First-principles data

free-standing (001) slab of tetragonal (P42/nmc) HfO2 with 6 cation layers, indexed on a 3.6 × 3.6 × 5.2 Å cell, with 1 NH3 taken up on each face per 25 Å² cell; LDA on r2SCAN+rVV10 geometries (remark: not checked against measurements; the film left that phase as it relaxed, and what it became depends on the search; sensitive to the arrangement of H); magnitude of the vacuum potential step across the slab: 0.01 eV
a free-standing (011) film of 8 cation layers cut from monoclinic (P21/c) ZrO2, with 3 NH3 taken up on each face per 38 Å² cell; PBEsol on r2SCAN+rVV10 geometries (remark: not checked against measurements; sensitive to the arrangement of H); magnitude of the vacuum potential step across the slab: 0.00 eV
free-standing (001) slab of tetragonal (P42/nmc) Hf0.5Zr0.5O2 with 6 cation layers, indexed on a 3.6 × 3.6 × 5.2 Å cell, Hf and Zr in alternate planes, with 1 H2O taken up on each face per 26 Å² cell; PBEsol on r2SCAN+rVV10 geometries (remark: not checked against measurements; the film left that phase as it relaxed, and what it became depends on the search; sensitive to the arrangement of H); magnitude of the vacuum potential step across the slab: 0.18 eV